HSE06 run on orthorhombic aluminum oxyhydroxide (Pmn2₁) finished: calculated direct band gap = 7.97 eV